We ran r2SCAN+rVV10//rev-vdW-DF2 on the reaction (Cp)* → cyclo[CCHCHCHCH]* + H* on Ir(111) precovered with 3.9 N per nm² (slab cell with a surface area of 1.03 nm²) (remark: the same calculation in rev-vdW-DF2 missed its lab check on clean surfaces' barriers) and found that its activation energy from the adsorbed reactant is 1.20 eV, its reverse activation energy relative to the separately adsorbed products is 0.61 eV and its ΔE$_{TS}$ relative to the clean surface (gas-phase reference for both) is 0.50 eV.
When the dissociation step H$_{2}$(a) → 2 H(a) on Mo(110) bearing an adlayer of 2.3 EtCp per square nanometre (slab cell with a surface area of 1.75 nm²) is calculated with rev-vdW-DF2 (remark: this method missed its lab check on clean surfaces' barriers; an adsorbed state may be short-lived; it may split as it lands; the saddle has no imaginary mode on a rigid slab; the saddle is mainly another motion than the bond's breaking), the activation energy from the adsorbed reactant is 0.01 eV.
When the reaction (CH3)2NNH2* → N(CH3)2* + NH2* on Ru(0001) precovered with 1.9 (MeCp) per nm² (1.59 nm² cell) is calculated with r2SCAN+rVV10//rev-vdW-DF2 (remark: the same calculation in rev-vdW-DF2 missed its lab check on clean surfaces' barriers), the activation energy from the adsorbed reactant is 0.40 eV.
When the reaction NiCp(NO)* → Ni(Cp)* + NO* on Ni/Si-terminated NiSi(111) precovered with 7.8 Ni per nm² (slab cell with a surface area of 1.16 nm²) is calculated with RPBE//rev-vdW-DF2, the activation energy from the adsorbed reactant is 0.40 eV and the transition-state energy relative to the gas-phase reactant is -1.10 eV.
We ran optB88-vdW//rev-vdW-DF2 on the decomposition of adsorbed BH$_{2}$N(C(CH$_{3}$)(NCH$_{3}$))(CH$_{3}$) to adsorbed N,N'-dimethylacetamidinate and adsorbed BH$_{2}$ over Rh(111) (Me-amd: N,N'-dimethylacetamidinate) (remark: the same calculation in rev-vdW-DF2 missed its lab check; a lower, chelated state may have been missed) and found that its activation energy from the adsorbed reactant is 0.74 eV.
When CHOH* → COH* + H* over the clean Al-terminated D023-ZrAl$_{3}$(110) surface is calculated with rev-vdW-DF2 (remark: this method missed its lab check), the activation energy from the adsorbed reactant is 1.06 eV.
When the MoOCl$_{4}$* → MoOCl$_{3}$* + Cl* elementary reaction on Si-terminated Mo$_{3}$Si ((110) facet) with an Cl precoverage of 7.4 per nm² (slab cell with a surface area of 1.35 nm²) is calculated with rev-vdW-DF2 (remark: this method missed its lab check on clean surfaces' barriers; the layer rearranges into a higher form than its reference, and a lower one may exist; only an estimate, as no saddle converged), the activation energy from the adsorbed reactant is 1.19 eV.
We ran rev-vdW-DF2 on the surface reaction RhCl₃(ads) → RhCl₂(ads) + Cl(ads) on Al/Rh-terminated RhAl(110) initially covered with CH₃ at 7.9 per nm² (1.01 nm² cell) (remark: this method missed its lab check on clean surfaces' barriers; an adsorbed state may be short-lived) and found that its activation energy from the adsorbed reactant is 0.49 eV.
We ran r2SCAN+rVV10//rev-vdW-DF2 on Cu(acac)2* → Cu(CH$_{3}$C(O)CHC(CH$_{2}$)O)(acac)* + H* (acac = acetylacetonate) on the Al-terminated θ-CuAl$_{2}$(001) face with a preadsorbed C$_{2}$H$_{5}$ layer of 5.5 per nm² (1.83 nm² cell, acac: acetylacetonate) (remark: the same calculation in rev-vdW-DF2 missed its lab check on clean surfaces' barriers; the surface itself rearranges; the layer rearranges into a higher form than its reference, and a lower one may exist; an adsorbed state may be short-lived; it may split as it lands) and found that its activation energy from the adsorbed reactant is 1.49 eV.
When the reaction Al(iPr-amd)(C2H5)2* → Al(iPr-amd)(C2H5)* + C2H5* on Al-terminated NiAl(100) (iPr-amd: N,N'-diisopropylacetamidinate) is calculated with rev-vdW-DF2 (remark: this method missed its lab check; a bond is so stretched that an adsorbate may be little more than its pieces), the activation energy from the adsorbed reactant is 0.32 eV.
When the reaction Si3H8* → SiH3SiH2* + SiH3* on Co/Si-terminated CoSi(100) precovered with 4.3 PF3 per nm² (1.17 nm² cell) is calculated with optB88-vdW//rev-vdW-DF2 (remark: the same calculation in rev-vdW-DF2 missed its lab check on clean surfaces' barriers; only an estimate, as no saddle converged), the activation energy from the adsorbed reactant is 1.44 eV, the reverse activation energy relative to the separately adsorbed products is 1.76 eV, the transition-state energy relative to the gas-phase reactant is 0.19 eV and the ΔE$_{TS}$ relative to the clean surface (gas-phase reference for both) is 2.97 eV.
When dissociation of adsorbed SiH$_{2}$Cl$_{2}$ into SiHCl$_{2}$* and H* on Si-terminated CoSi$_{2}$(111) bearing 3.4 acetylacetonate per nm² (1.49 nm² cell, acac: acetylacetonate) is calculated with optB88-vdW//rev-vdW-DF2 (remark: the same calculation in rev-vdW-DF2 missed its lab check on clean surfaces' barriers; the surface itself rearranges; the layer rearranges into a lower form than its reference; an adsorbed state may be short-lived; the layer has a lower arrangement that the search missed; counts from the reactant's rearranged layer; the top may be too high, as its layer is in a higher form than the reactant's), the activation energy from the adsorbed reactant is 0.64 eV.
When H atom transfer from adsorbed CNH$_{2}$ to the Si-terminated Mo$_{5}$Si$_{3}$(110) surface, leaving CNH* is calculated with r2SCAN+rVV10//rev-vdW-DF2 (remark: the same calculation in rev-vdW-DF2 missed its lab check), the activation energy from the adsorbed reactant is 1.59 eV.
We ran RPBE//rev-vdW-DF2 on the reaction Ti(CH3)2Cp2* → Ti(cyclo[CCHCHCHCH])(CH3)2(Cp)* + H* on Si-terminated C54-TiSi2(111) precovered with 8.8 Cl per nm² (1.82 nm² cell) (remark: the surface itself rearranges; the layer rearranges into a lower form than its reference; the barrier may be far too high, as the path may not begin at the reactant's lowest pose; counts from the reactant's rearranged layer; the top may be too high, as its layer is in a higher form than the reactant's; may include a further rebuilding of the surface; the reactant is unbound in this method, so this means little) and found that its activation energy from the adsorbed reactant is 3.26 eV.
We ran optB88-vdW//rev-vdW-DF2 on the reaction Ti(CH3)2Cp2* → Ti(CH3)2(Cp)* + (Cp)* on Si-terminated TiSi(210) (axes b < c < a) (remark: the same calculation in rev-vdW-DF2 missed its lab check; DFT didn't follow the whole path; the saddle is mainly another motion than the bond's breaking) and found that its activation energy from the adsorbed reactant is 1.31 eV and its transition-state energy relative to the gas-phase reactant is 0.13 eV.
When Pt(CH$_{2}$CHCH$_{2}$)$_{2}$* → Pt(CH$_{2}$CHCH$_{2}$)(CH$_{2}$CCH$_{2}$)* + H* on Pt(111) is calculated with optB88-vdW//rev-vdW-DF2 (remark: the same calculation in rev-vdW-DF2 missed its lab check), the activation energy from the adsorbed reactant is 0.84 eV and the transition-state energy relative to the gas-phase reactant is -2.45 eV.
When the reaction Hf(NH3)F2* → Hf(NH2)F2* + H* on Hf/N-terminated HfN(100) is calculated with r2SCAN+rVV10//rev-vdW-DF2 (remark: the same calculation in rev-vdW-DF2 missed its lab check; the barrier may be too low, as DFT didn't follow the whole path), the activation energy from the adsorbed reactant is 0.56 eV.
When the dissociation step *CH$_{2}$C(N)NC → *CH$_{2}$CN + *CN on the (110) facet of RuAl terminated by both Al and Ru is calculated with RPBE//rev-vdW-DF2, the activation energy from the adsorbed reactant is 0.87 eV.
When AlH$_{3}$Cl* → AlH$_{2}$Cl* + H* on Al/Cu-terminated η2-CuAl(001) (axes b < c < a) is calculated with r2SCAN+rVV10//rev-vdW-DF2 (remark: the same calculation in rev-vdW-DF2 missed its lab check), the activation energy from the adsorbed reactant is 0.62 eV.
When the reaction HfCp2* → Hf(cyclo[CCHCHCHCH])(Cp)* + H* on Si-terminated HfSi(210) (axes b < c < a) is calculated with RPBE//rev-vdW-DF2, the activation energy from the adsorbed reactant is 0.48 eV.
When the decomposition of SiClI$_{2}$* to SiClI* and I* on the Sc/Si-terminated (010) surface of ScSi indexed with c < a < b is calculated with optB88-vdW//rev-vdW-DF2 (remark: the same calculation in rev-vdW-DF2 missed its lab check; further bonds break past the saddle), the activation energy from the adsorbed reactant is 0.02 eV.
When the reaction AlCl3* → AlCl2* + Cl* on Al-terminated γ-TiAl(110) precovered with 6.6 I per nm² (1.37 nm² cell) is calculated with optB88-vdW//rev-vdW-DF2 (remark: the same calculation in rev-vdW-DF2 missed its lab check on clean surfaces' barriers; the surface itself rearranges; the barrier may be far too high, as the path may not begin at the reactant's lowest pose; may include a further rebuilding of the surface), the activation energy from the adsorbed reactant is 0.96 eV.
When AlBr$_{2}$* → AlBr* + Br* on W(110) is calculated with optB88-vdW//rev-vdW-DF2 (remark: the same calculation in rev-vdW-DF2 missed its lab check; a bond is so stretched that an adsorbate may be little more than its pieces), the activation energy from the adsorbed reactant is 0.00 eV.
We ran optB88-vdW//rev-vdW-DF2 on the reaction SiH3N(CH3)2* → SiH2N(CH3)2* + H* on Ru/Si-terminated CsCl-type RuSi(110) precovered with 2.1 tmm per nm² (0.97 nm² cell, tmm: trimethylenemethane) (remark: the same calculation in rev-vdW-DF2 missed its lab check on clean surfaces' barriers; an adsorbed state may be short-lived; it may split as it lands) and found that its activation energy from the adsorbed reactant is 0.32 eV.
When Al(C$_{2}$H$_{5}$)F$_{2}$* dissociation to AlF$_{2}$* + C$_{2}$H$_{5}$* on Ni$_{2}$Al$_{3}$(10-11)-Al is calculated with RPBE//rev-vdW-DF2, the activation energy from the adsorbed reactant is 0.69 eV and the transition-state energy relative to the gas-phase reactant is -1.05 eV.
When Si$_{3}$H$_{8}$* dissociation into SiH$_{3}$SiH$_{2}$SiH$_{2}$* and H* on Si-terminated NbSi$_{2}$(10-12) with 16.3 preadsorbed F atoms per nm² (slab cell with a surface area of 1.53 nm²) is calculated with rev-vdW-DF2 (remark: this method missed its lab check on clean surfaces' barriers; the surface itself rearranges; the layer rearranges into a lower form than its reference; it may split as it lands; the layer has a lower arrangement that the search missed; the barrier may be far too high, as the path may not begin at the reactant's lowest pose; counts from the reactant's rearranged layer; the top may be too high, as its layer is in a higher form than the reactant's; may include a further rebuilding of the surface), the activation energy from the adsorbed reactant is 2.17 eV.
We ran rev-vdW-DF2 on the reaction Pt(MeCp)(CH3)2* → Pt(CH3)2* + (MeCp)* on Si-terminated PtSi(011) (axes b < a < c) (remark: this method missed its lab check) and found that its activation energy from the adsorbed reactant is 0.31 eV.